Calculated properties

pristine Ru(0001) against a methylated amorphous SiO<sub>2</sub> model of SiOCH bearing 2.8 Si-CH<sub>3</sub> and 1.4 OH groups per nm², initial uptake of (ethylcyclopentadienyl)(pyrrolyl)ruthenium after the inhibitor acetylacetone (enol) (100 Pa; a full layer wherever it stays), precursor at 10 Pa by transition-state theory on optB88-vdW//r2SCAN+rVV10 (no better than guessing on published processes) (remark: r2SCAN+rVV10 missed its lab check on sticking probabilities; first steps on ideal surfaces, not a film's selectivity; one patch of a glass that a learned potential made; the slab may have a lower form; this approach missed its lab check on selectivity; uptake on Ru(0001) is rough) -> log10 of the uptake rate on Ru(0001) over that on SiOCH (150 °C) -6.3, log10 of the uptake rate on Ru(0001) over that on SiOCH (250 °C) -6.0, log10 of the uptake rate on Ru(0001) over that on SiOCH (350 °C) -5.8